* rubidium magnesium trichloride [P63/mmc]: r2SCAN+rVV10 conduction-band effective mass parallel to the ab plane 0.38 m_0, electron effective mass along [001] 0.40 m_0
* Be2 F8 K1 Tl3 [P-3m1]: r2SCAN conduction-band effective mass parallel to the ab plane 0.53 m_0, electron effective mass along [001] 0.55 m_0
* Hf2 Ru3 Sb2 [R3m]: r2SCAN conduction-band effective mass parallel to the ab plane 3.2 m_0, electron effective mass along [001] 2.2 m_0
* K3 N6 Np1 Th2 [C2/m]: r2SCAN conduction-band effective mass at 5° from the normal to the (001) plane 38 m_0